CsSnBO3 (P213, No. 198) | DFT-r2SCAN | per-atom electron population of the occupied Cs(5p) states 5.9 | cesium 5p band centre (filled states only, valence band top at zero) -7.86 eV | per-atom electron population of the occupied Sn(5s) states 1.5 | tin 5s band centre (filled states only, valence band top at zero) -4.00 eV | per-atom electron population of the occupied Sn(5p) states 1.3 | tin 5p band centre (filled states only, valence band top at zero) -2.61 eV
RuIrGaAl (Pmmm, No. 47) | DFT-r2SCAN | per-atom electron population of the occupied Ru(4d) states 7.6 | occupied Ru 4d band centre relative to EF -2.06 eV | per-atom electron population of the occupied Ir(5d) states 8.1 | occupied Ir 5d band centre relative to EF -3.07 eV | per-atom electron population of the occupied Ga(4s) states 0.9 | occupied Ga 4s band centre relative to EF -7.87 eV